DFT results

ZnIrCa3 (P2_1/c, No. 14)
functional: r²SCAN
formation energy: -0.31 eV per atom

Na2CdBr4 (Cmmm)
functional: r2SCAN+rVV10 shifted to the HSE06 gap
refractive index at 589 nm (along a): 1.82
refractive index at 589 nm (along b): 1.83
refractive index at 589 nm (along c): 1.85

Li3Mn4PaO12 (Im-3)
functional: r2SCAN+U
volume: 9.4 Å³ per atom

Sr5CaBr12 (C2/m)
functional: r2SCAN+rVV10
mean Bader basin volume (Sr): 19.7 Å³
mean Bader basin volume (Ca): 14.1 Å³
mean Bader basin volume (Br): 43.2 Å³

CoOs(NH3)6(SCN)6 (P-1, No. 2)
functional: r2SCAN+rVV10
sizes of spin moments (with spin-orbit coupling, Os): 0.49 μB
net spin moment (with spin-orbit coupling): 0.93 μB per formula unit

PuHBr2 (P6_3/mmc, No. 194)
functional: r2SCAN+rVV10
hole mass (in the ab plane): 18 m_e

Al3CoTi3Si2 (P-62m, No. 189)
functional: r²SCAN
electrons per atom (filled shells, Si 3p): 3.1
band centre from the Fermi level (filled shells, Si 3p): -3.75 eV

V2SnCaO8 (C2/m, No. 12)
functional: r²SCAN
field gradient Vzz (V): 1.54 ×10²¹ V/m²
field gradient's asymmetry (V): 0.02
quadrupole coupling size (V): 1.94 MHz
highest NQR line (V): 0.416 MHz

α-TaBiO4
functional: r2SCAN shifted to the HSE06 gap
onset of direct absorption at 1 per μm: 4.77 eV
calculated onset above band gap: 0.31 eV
onset of direct absorption at 10 per μm: 5.17 eV
direct absorption at 589 nm: 0.00 per μm
efficiency of an ideal solar cell 0.5 μm thick by direct absorption: 0.0 %

Bi3Ba4O11 (Amm2, No. 38)
functional: r²SCAN
states at the Fermi level: 0.15 per eV per atom

PaBiSi2O8 (I-4m2, No. 119)
functional: r²SCAN
mean Bader charge (Bi): 2.16 e
mean Bader charge (Pa): 3.12 e
mean Bader charge (Si): 3.31 e
mean Bader charge (O): -1.49 e

CaY2Mg3 (P4/mmm)
functional: r²SCAN
volume: 28.9 Å³ per atom

Zn7Ga4Al (P-3m1)
functional: r²SCAN
formation energy: 0.07 eV per atom

SnAu2BaSe3S (P1, No. 1)
functional: r2SCAN+rVV10
electron mass (at 4° from [101]): 0.30 m_e
electron mass (at 5° from [110]): 0.46 m_e
electron mass (at 6° from [011]): 0.53 m_e

WYCa2O6 (P2_1/c, No. 14)
functional: r2SCAN+U
electrons per atom (filled shells, Y 4d): 1.3
band centre from the valence band top (filled shells, Y 4d): -4.88 eV
electrons per atom (filled shells, W 5d): 3.2
band centre from the valence band top (filled shells, W 5d): -5.50 eV
electrons per atom (filled shells, O 2p): 5.1
band centre from the valence band top (filled shells, O 2p): -4.31 eV

NiMn5O4(BO3)2 (Pmc21)
functional: HSE
calculated least direct gap: 1.67 eV

Pd3Mg9La (C2/m, No. 12)
functional: r²SCAN
interband ε2 (0.5 eV): 147
interband ε2 (0.75 eV): 75
interband ε2 (1 eV): 44
interband ε2 (1.25 eV): 26
interband ε2 (1.5 eV): 17
interband ε2 (2 eV): 13

SnIrMg (Pnma, No. 62)
functional: r²SCAN
permittivity at 633 nm (ε1): 0.57
permittivity at 633 nm (ε2): 15

Bi2ScBa (C2/m, No. 12)
functional: r2SCAN+rVV10
bulk modulus: 38 GPa

PtMnSi (P-6m2, No. 187)
functional: r²SCAN
nearest neighbours (Pt–Si): 2.39 Å
nearest neighbours (Mn–Pt): 2.81 Å

YRh4CuGa2 (P4/mmm)
functional: r²SCAN
states at the Fermi level: 0.40 per eV per atom

Co4NdB (P6/mmm, No. 191)
functional: r²SCAN
field gradient Vzz (B): -0.39 ×10²¹ V/m²
field gradient's asymmetry (B): 0.58
quadrupole coupling size (B): 0.385 MHz
highest NQR line (B): 0.203 MHz

C4H4Li2O6 (C222_1, No. 20)
functional: r2SCAN+rVV10
hole mass (along c): 7.6 m_e
hole mass (along a): 13 m_e
hole mass (along b): 36 m_e

(H3S)(BF4) (P-1)
functional: r2SCAN+rVV10
distance to the next valence band: 0.01 eV

CaSn3(P2O7)2 (P21/c)
functional: r²SCAN
mean Bader basin volume (Ca): 12.8 Å³
mean Bader basin volume (Sn): 21.6 Å³
mean Bader basin volume (P): 2.9 Å³
mean Bader basin volume (O): 15.9 Å³

Ag3Pt (C2/m, No. 12)
functional: r²SCAN
resistivity times mean free path along worst axis: 13.2 ×10⁻¹⁶ Ω m²

Ga3InPd4La2 (P-4m2, No. 115)
functional: r²SCAN
unscreened plasma energy of free electrons: 4.45 eV
least unscreened plasma energy over polarisations: 3.23 eV
lowest plasmon: 12.10 eV
plasmonic quality −ε1/ε2 at 633 nm: 0.75
sunlight absorbed by an opaque piece: 34 %
daylight through a 10 nm film: 39 %

Y2Te (Pnma, No. 62)
functional: r2SCAN+rVV10
electrons per atom (filled shells, Y 4d): 2.2
band centre from the Fermi level (filled shells, Y 4d): -1.74 eV
electrons per atom (filled shells, Te 5s): 1.6
band centre from the Fermi level (filled shells, Te 5s): -12.61 eV
electrons per atom (filled shells, Te 5p): 4.3
band centre from the Fermi level (filled shells, Te 5p): -4.45 eV

Cd3Te2S (P3m1, No. 156)
functional: r2SCAN+rVV10
electron effective mass: 0.12 electron masses

IrFeMgO6 (P-31c, No. 163)
functional: r2SCAN+U
mean Bader basin volume (Mg): 4.3 Å³
mean Bader basin volume (Fe): 7.7 Å³
mean Bader basin volume (Ir): 10.0 Å³
mean Bader basin volume (O): 11.8 Å³

Ga4Cu3Sc2 (Cmce, No. 64)
functional: r²SCAN
interband ε2 (3 eV): 12
interband ε2 (5 eV): 9.3

Ba2YRuO6 (Fm-3m)
functional: r²SCAN
shear modulus: 83.4 GPa
Young's modulus: 211 GPa
Poisson ratio: 0.26
density: 6.39 g/cm³
hydrostatic bulk modulus: 149 GPa
universal anisotropy index: 0.30